With rev-vdW-DF2, we obtain for Pb substituting for In in HfPd2In [P4/mmm] (under +1.6% of biaxial strain in the (001) plane (on the ordered crystal's own axes), 1 in 8) a DOS near E$_F$ (about ±0.4 eV) of 0.508 states/eV per atom.
Calculations on a neutral sulfur monovacancy (site 1 of 7) in Mo$_2$Re$_2$S$_7$Se [Pm, no. 6] (24-atom supercell) with rev-vdW-DF2 yield a DOS near E$_F$ (about ±0.4 eV) of 0.373 states/eV per atom.
Calculations on the (100) surface of V$_7$W$_2$Mo$_2$ [C2/m, no. 12] (film thickness 10.8 Å) with PET-OMAD-S (machine-learned potential) yield a surface energy σ of 3.19 J m-2.
Calculations on a zinc-for-aluminum substitution (site 2 of 5) in GaAl$_5$As$_4$Sb$_2$ [P3m1, no. 156] (site fraction 1/20) with LDA (remark: doubtful) yield a net μ$_{spin}$ per cell of 0.001 Bohr magnetons and a largest local spin magnetic moment μ$_{spin}$ of 0.000 Bohr magnetons.
Calculations on the (110) surface of Mg$_2$Cr$_2$O$_7$ [C2/m, no. 12] (film thickness 4.9 Å) with PBEsol+DMFT yield a largest screened d-shell local moment in the paramagnetic phase of 0.731 Bohr magnetons and a largest unscreened (instantaneous) d-shell local moment of 1.789 Bohr magnetons.
Calculations on a neutral Bi vacancy in NaMnBi [P4/nmm] (24-atom cell) with r2SCAN (remark: doubtful) yield a net μ$_{spin}$ per cell of 0.333 Bohr magnetons and a largest local spin magnetic moment μ$_{spin}$ of 4.095 Bohr magnetons.
Calculations on the (110) surface of full-Heusler TiMn$_2$Al (film thickness 10.4 Å) with PBEsol (remark: doubtful) yield a magnetization M of 0.84 μB/atom.
With r2SCAN, we obtain for Ti substituting for Hf in Hf2Ge [I4/mcm] (1 in 16) a DOS near E$_F$ (about ±0.4 eV) of 0.398 states/eV per atom.
With PET-OMat-S (machine-learned potential), we obtain for Pd3Au3Ag3In4Sn2 [R3] (remark: doubtful: the cell and its end members may not have kept one structure) a mixing enthalpy with respect to P3m1 PdAuAgSn$_2$ and P3m1 PdAuAgIn$_2$ of -8.900 meV per atom.
Calculations on a rhenium-for-silicon substitution in davemaoite (CaSiO$_3$) [Pm$\bar{3}$m, no. 221] (site fraction 1/8) with HSE06 yield a substitutional energy of 5.27 eV.
With HSE06, we obtain for a neutral boron interstitial in MgGa$_{12}$ [Im$\bar{3}$, no. 204] (52-atom supercell) a DOS near E$_F$ (about ±0.4 eV) of 0.347 states/eV per atom.
Calculations on a lanthanum-for-yttrium substitution (next to 6 Zn) in YZnSn [P6$_3$/mmc, no. 194] (site fraction 1/12) with r2SCAN yield a unit-cell edge length a of 4.465 Å, a unit cell dimension c of 16.28 Å, a ⟨d$_{NN}$⟩ (dopant site, 6-fold coordination) of 3.029 Å and a volume change per atom of 1.148 %.